DFT results

Compound	Case	Functional	Remark	Co-adsorption energy of both molecules before reaction (negative if bound) [eV]	Reaction energy (from the separated reactants to the separated products) [eV]	Reaction energy (from the separated reactants to the separated products, at the best site found) [eV]	Reaction energy (from the separated reactants to the adsorbed products, before desorption) [eV]
α-cristobalite SiO2(101) with 4.9 NH2 per nm²	etch step (*O)2SiF2 + HF(g) + HF(g) → (*O)SiF3 + *OH + HF(g) (HF breaking the Si-O back bond, with a second HF as the proton's relay; once the site has reacted with 1 HF), lateral cell size: 1.63 nm²	HSE06-D3(BJ)//r²SCAN+rVV10	not checked against measurements; the surface is metastable, as it has a lower form	-1.25	-0.16	-0.40	-0.61